Calculated properties

DFT (r2SCAN) run on AuAs2Te (No. 10) (remark: metallic, and in good metals electrons carry most of the heat) finished: Pugh's ratio B/G = 2.20, speed of sound (longitudinal) = 3.62 km s⁻¹, speed of sound (transverse waves) = 1.92 km s⁻¹, Debye-averaged speed of sound = 2.15 km s⁻¹, Debye characteristic temperature = 226 K, minimum lattice thermal conductivity κ_min = 0.52 W/(m K)